DFT results

quartz (silica) [P3$_{2}$21], substitutional C impurity at the Si site paired with interstitial F, spin-polarized, total moment 1 μB at charge state -2 and 0 μB at charge state -3 / hybrid DFT (HSE06) (remark: it has rearranged away from the named sites; the pair isn't bound at some charges; an unsure charge correction) / mass-weighted displacement ΔQ between the charge states (-2/-3) 15.00 amu^½ Å / largest displacement of an atom between the charge states (-2/-3) 1.61 Å
CH$_{3}$-precovered Ru(0001) (5.9 CH$_{3}$ per nm²) with adsorbed OOH, in-plane cell area 1.02 nm² / r2SCAN+rVV10//rev-vdW-DF2 (remark: the same calculation in rev-vdW-DF2 missed its lab check on clean surfaces; an adsorbed state may be short-lived) / formation energy (against H2O(g) and H2(g)) 3.26 eV
hydroxylated ($\bar{1}$11) surface of monoclinic HfO$_{2}$, bearing 2.3 terminal and 2.3 bridging OH groups per square nanometre, reaction O-H* + O-Hf(OtBu)3* → (O)2Hf(OtBu)2* + tBuOH (later ligand exchange; following O-H* + Hf(OtBu)4 → O-Hf(OtBu)3* + tBuOH; the grafted Hf is bonded to two O of the surface), A = 1.31 nm² per surface cell / ωB97M-V//r2SCAN+rVV10 (remark: r2SCAN+rVV10 missed its lab check on barriers; a higher saddle may lie on the way; a lower path may exist; may be largely strain; the saddle may be that of another motion) / activation barrier 1.50 eV / reverse barrier (from the adsorbed products) 0.25 eV
diamond cubic Si [Fd-3m], Au on Si's site next to interstitial vanadium (V, which isn't a vacancy), charge +1, spin 1/2, about C2v symmetry, nucleus: Si with 3 Si at 2.35 to 2.39 Å, 1 V at 2.43 Å and 1 Au at 2.46 Å, 2.43 Å from the atom with the most spin, mean of 2 alike / DD-PBE0 on HSE06 geometries (remark: the ground state is unsure; may be spin-contaminated; the isotropic part lacks core polarization) / isotropic ²⁹Si hyperfine coupling a 56.7 MHz / axial ²⁹Si hyperfine coupling b (A∥ = a + 2b) 11.2 MHz
molybdenum (Mo) [Im$\bar{3}$m], (100) cleavage with C occupying interstitial sites on the fracture plane, 1 C per 4 primitive in-plane unit cells (planar density 2.52 × 10¹⁴ cm⁻²), electrically neutral cell, fracture plane between layers initially 1.58 Å apart / RPBE on rescaled r2SCAN geometries (remark: not checked against measurements; may be of another magnetic state) / change in the relaxed work of separation per C atom (its segregation energy from the crystal to the new surface, negative if it embrittles) -2.39 eV / relative change in the relaxed work of separation (from the pure crystal's) -15.9 % / relaxed work of separation (both faces together) 5.01 J/m²